Au3AgTi (#8), start: r²SCAN
functional: G0W0 from r2SCAN
G0W0 electron lifetime at 2 eV: 1.7 fs
G0W0 electron inelastic mean free path at 2 eV: 1.2 nm
G0W0 hole lifetime at 2 eV: 9.0 fs
inelastic scattering length of holes at 2 eV in the G0W0 approximation: 4.8 nm
G0W0 electron inelastic mean free path at 5 eV: 1.0 nm